4H-carborundum (P6₃mc, no. 186), Cd replacing C, 4H, C(h) site, neutral charge state, 2 unpaired electrons | DFT (PBEsol) (remark: its small supercell probably lowers the symmetry; from a small supercell, whose images affect the defect strongly) | Cd self-force constant along the softest principal axis: 15.0 eV/Å² | intermediate principal value of the onsite force-constant tensor Φii of the cadmium atom: 15.4 eV/Å² | on-site force constant of Cd along the stiffest direction: 20.1 eV/Å²